[RPBE] diffusive transport of fluorine along the Ir(111)/TiN(111) coincidence interface (TiN terminated by Ti), matched at 16:13 surface cells, rotated by 13.9°, TiN strained by 0.8% and 0.8% (remark: the same calculation in r2SCAN missed its lab check; an idealized interface; metastable, as the host can rebuild around the defect): migration barrier of the F_Ir–V_Ir complex in the [-101] direction = 2.70 eV, migration barrier of the F_Ir–V_Ir complex in the [1-21] direction = 2.70 eV